Calculated properties

MgCd₅S₅Se (space group P31m, no. 157) was studied in r²SCAN, where its θD from the mean sound velocity equals 222.4 K.